Formula	Space group	Method	Remark	Energy of mixing from MgAg2GeO4 and MgCu2GeO4 in the I-4 structure [meV/atom]
MgCuAgGeO₄	I-4	vdW-DF-C09	doubtful: the cell and its end members may not have kept one structure	0.039